{"compound": "IrLiCs2Br6", "space_group": "P-3m1, No. 164", "system": "193Ir Mössbauer effect", "method": "r²SCAN+rVV10", "quadrupole splitting (Ir) [mm/s]": 0.05, "field gradient Vzz (Ir) [×10²¹ V/m²]": 0.34, "field gradient's asymmetry (Ir)": 0.00}
{"compound": "ZnIrFe", "space_group": "Imm2, No. 44", "method": "r2SCAN meta-GGA", "field gradient's asymmetry (Fe)": 0.31, "field gradient Vzz (Ir) [×10²¹ V/m²]": -16.3, "field gradient's asymmetry (Ir)": 0.65, "quadrupole coupling size (Ir) [MHz]": 322, "highest NQR line (Ir) [MHz]": 172}
{"compound": "ZnAuLa", "space_group": "P6_3/mmc, No. 194", "method": "r2SCAN meta-GGA", "field gradient Vzz (Au) [×10²¹ V/m²]": 40.3, "field gradient's asymmetry (Au)": 0.00}
{"compound": "Pt8IrFe2", "space_group": "C2/m, No. 12", "method": "r2SCAN meta-GGA", "field gradient Vzz (Ir) [×10²¹ V/m²]": -2.17, "field gradient's asymmetry (Ir)": 0.15, "quadrupole coupling size (Ir) [MHz]": 42.8, "highest NQR line (Ir) [MHz]": 21.5}
{"compound": "Co0.6W0.05B0.35 metallic glass", "method": "r2SCAN meta-GGA", "remark": "a learned potential made the glass; the density missed its lab check", "mean coordination by solid-angle shells": 11.645, "mean bond length by solid-angle shells [Å]": 2.333}
{"compound": "amorphous Ti0.8Hf0.2O2 on 4H-SiC", "method": "r²SCAN with hybrid band edges", "remark": "a learned potential made the glass; this method failed a lab check: barrier for electrons", "electron barrier [eV]": -0.436}
{"compound": "Pu2ZnSrN4", "space_group": "Cmcm, No. 63", "method": "r2SCAN meta-GGA", "magnetisation [T]": 0.78}
{"compound": "RuMg2Li3O6", "space_group": "C2/m, No. 12", "method": "r²SCAN with spin–orbit coupling", "orbital moments (spins along [0.36 0 1], Ru) [μB]": -0.013, "orbital moments (spins along b, Ru) [μB]": -0.010}
{"compound": "IrMgO4", "space_group": "P2_1/c, No. 14", "method": "r2SCAN meta-GGA", "field gradient Vzz (Ir) [×10²¹ V/m²]": -32.2, "field gradient's asymmetry (Ir)": 0.07}
{"compound": "AuMg3Sc4", "space_group": "P4/mmm, No. 123", "method": "r2SCAN meta-GGA", "field gradient Vzz (Au) [×10²¹ V/m²]": -14.3, "field gradient's asymmetry (Au)": 0.00, "quadrupole coupling size (Au) [MHz]": 189, "highest NQR line (Au) [MHz]": 94.4}
{"compound": "Ba6Sc2Al4O15", "space_group": "P2/c", "system": "La on Ba's site, site 4g at 0.5 0.25 0.58, in the growth that favours it most", "method": "r²SCAN with HSE06 band edges", "formation energy with Fermi level at valence band top (charge +1) [eV]": -3.80, "formation energy with Fermi level at valence band top (charge 0) [eV]": 0.96, "formation energy with Fermi level at valence band top (charge -1) [eV]": 6.19}
{"compound": "Y4O4S3", "space_group": "Amm2, No. 38", "system": "holes", "method": "HSE06 with spin–orbit coupling", "highest power factor over relaxation time (with a coefficient of at least 100 microvolt per K, 300 K) [×10¹⁰ W/(m K² s)]": 6.6}
{"compound": "Pna2_1 ZnCl2(110)/Cm B4C(010) interface", "method": "r²SCAN+rVV10", "work of separation [J/m²]": 0.93, "interface dipole [eV]": -0.34}
{"compound": "Y2NiIrGa4", "space_group": "Amm2", "system": "193Ir Mössbauer spectrum", "method": "r2SCAN meta-GGA", "quadrupole splitting (Ir) [mm/s]": 1.18, "field gradient Vzz (Ir) [×10²¹ V/m²]": 7.63, "field gradient's asymmetry (Ir)": 0.11}
{"compound": "NaK2BP2", "space_group": "C2/m, No. 12", "method": "r²SCAN with spin–orbit coupling", "undoped conductivity over relaxation time (900 K) [×10¹⁸ per Ω m s]": 1.6e-05}
{"compound": "CdK2O2", "space_group": "Pbcn, No. 60", "system": "fluorine dopant on an oxygen site, growth conditions most conducive to defect formation", "method": "r²SCAN with HSE06 band edges", "remark": "further charges may be stable", "formation energy with Fermi level in mid gap [eV]": 0.34}
{"compound": "Ca3HfZr2N6", "space_group": "C2/m", "system": "Hf on Zr's site, in the growth that favours it most", "method": "r²SCAN with HSE06 band edges", "formation energy with Fermi level at valence band top (charge 0) [eV]": 0.00}
{"compound": "M-yttrium tantalate", "space_group": "C2/c, No. 15", "system": "tantalum self-interstitial, growth conditions most conducive to defect formation", "method": "r²SCAN with HSE06 band edges", "remark": "further charges may be stable", "formation energy with Fermi level in mid gap [eV]": 1.24}
{"compound": "InVTi6", "space_group": "R-3m, No. 166", "method": "r²SCAN with spin–orbit coupling", "magnetic anisotropy constant [MJ/m³]": -0.029, "magnetic anisotropy energy [meV per magnetic atom]": -0.0087}
{"compound": "HgNa2K3F9", "space_group": "P-3m1, No. 164", "method": "r2SCAN meta-GGA", "quadrupole coupling size (Hg) [MHz]": 35.1, "highest NQR line (Hg) [MHz]": 17.5}
{"compound": "rhombohedral LaAlO3", "space_group": "R-3c", "system": "Al on La's site, in the growth that favours it most", "method": "r²SCAN with HSE06 band edges", "formation energy with Fermi level in mid gap [eV]": 3.10}
{"compound": "In3Co2Y3", "space_group": "Amm2, No. 38", "method": "r2SCAN meta-GGA", "Neel temperature [K]": 242}
{"compound": "Ba2Sc2(B2O5)(BO3)2", "space_group": "C2/c", "system": "at 300 K", "method": "r2SCAN meta-GGA", "lattice thermal conductivity (a) [W/(m K)]": 1.9, "lattice thermal conductivity (b) [W/(m K)]": 1.6, "lattice thermal conductivity (c) [W/(m K)]": 1.7}
{"compound": "SnHgTlKTe4", "space_group": "I222, No. 23", "method": "r²SCAN+rVV10", "rms displacement at 298 K (K, a) [Å]": 0.150, "rms displacement at 298 K (K, b) [Å]": 0.166, "rms displacement at 298 K (K, c) [Å]": 0.145, "rms displacement at 298 K (Tl, a) [Å]": 0.153, "rms displacement at 298 K (Tl, b) [Å]": 0.183, "rms displacement at 298 K (Tl, c) [Å]": 0.252}
{"compound": "YGdCBr2", "space_group": "P3m1, No. 156", "method": "r²SCAN with spin–orbit coupling", "orbital moments (spins along c, Gd) [μB]": 0.010, "orbital moments (spins along a, Gd) [μB]": 0.011}
{"compound": "2D heterostructure ZnPS3/PbI2", "method": "HSE06 with a spin-orbit shift", "calculated lower sheet's gap [eV]": 2.450, "calculated upper sheet's gap [eV]": 3.430}
{"compound": "a-Ge0.26As0.11Sb0.33Te0.3", "method": "r²SCAN with HSE06's shift", "remark": "a learned potential made the glass; this method failed a lab check: Tauc gap, between like materials", "calculated Tauc gap [eV]": 0.321}
{"compound": "cubic PbVO3", "space_group": "Pm-3m", "method": "r²SCAN+U", "shear modulus [GPa]": 78.4, "Young's modulus [GPa]": 208, "universal anisotropy index": 0.55}
{"compound": "β-tungsten(VI) oxide", "space_group": "Pbcn, No. 60", "system": "niobium dopant on a tungsten site, growth conditions most conducive to defect formation", "method": "r²SCAN with HSE06 band edges", "formation energy with Fermi level in mid gap [eV]": 1.23}
{"compound": "Al4FeCa", "space_group": "Pmma, No. 51", "method": "r2SCAN meta-GGA", "slowest magnon speed [km/s]": 19}
{"compound": "La2Ga", "space_group": "Immm", "method": "r2SCAN meta-GGA", "field gradient's asymmetry (La)": 0.57, "field gradient's asymmetry (Ga)": 0.60}
{"compound": "Sc4RuAg", "space_group": "P4/mmm", "method": "r2SCAN meta-GGA", "states at Fermi level [per eV per atom]": 0.65, "unenhanced Sommerfeld coefficient [mJ/(mol K²)]": 9.24}